| Compound | Symmetry | System | Functional | Remark | Result |
|---|---|---|---|---|---|
| Li3FeO3 (lithium iron oxide) | Pnma | (110) surface plane | r²SCAN+U | - | surface energy γ 1.00 J m-2 |
| CaCuSn3 intermetallic | Cmmm | (131) surface plane | r²SCAN | - | E_vac − E_F 3.98 eV |
| Th2Co2Tl intermetallic | Cmmm | - | r²SCAN | - | shear elastic modulus 31 GPa; E-modulus 84 GPa |
| HgGa4As4S | Cm | - | HSE06+D3 | - | computed band gap E_g 1.33 eV |
| CsTl2BS3 | P21/m | - | r²SCAN+rVV10 | - | formation energy -0.79 eV atom⁻¹ |
| MgAl2GeN4 | I-42m | - | HSE06 | - | n-type Fermi surface complexity factor N_v*K* from HSE06 2.9; HSE06 conduction-band effective mass in the light-mass direction 0.36 m0; maximum eigenvalue of the electron effective mass tensor at the HSE06 level 0.64 m0; minimum same-k energy spacing from the lowest conduction band to the next near the conduction band minimum in HSE06 0.02 eV; assured n-type complexity factor calculated with the HSE06 hybrid functional 1.9; assured electron DOS mass m_de calculated with the HSE06 hybrid functional 0.69 m0 |
| Bi16CdNi7O48 | C2/m | - | r²SCAN+U | the magnetic order is undecided | magnetization M 0.03 μ_B/atom |
| Fe3Co intermetallic | P4/mmm | Pd at infinite dilution | r²SCAN | - | Pd solution energy E_sol -0.03 eV; enthalpy of solution of Pd at saturation 0.21 eV; Pd impurity relaxation volume Ω_rel 6.4 Å3 |
| SrCaYBiO6 | P-1 | (110) surface plane | r²SCAN | - | surface energy γ 1.18 J m-2 |
| Ga2GeI8 | C2/m | - | r²SCAN+rVV10 | - | formation energy -0.47 eV atom⁻¹ |
| Cu2BeSiTe4 | I-4 | carriers: holes | HSE06 | - | HSE06 hole effective mass along the lightest direction 0.34 m0; largest principal hole effective mass (HSE06) 0.41 m0; assured valence-band density of states effective mass at the HSE06 level 0.37 m0; hole Fermi surface complexity factor (HSE06) 0.9; assured hole complexity factor calculated with the HSE06 hybrid functional 0.9; smallest HSE06-calculated vertical energy distance from the hole band to the next band near the VB edge 0.02 eV |
| LiPd2Cu intermetallic | P4/mmm | - | r²SCAN | - | density 8.99 g cm⁻³; ΔE vs. competing phases -20 meV per atom; atomization energy per atom 3.72 eV atom⁻¹; DOS(E_F) 0.28 per eV per atom |